DFT results

BaCoNpO5 in C2/c by r2SCAN+U → volume per atom 16.2 Å³/atom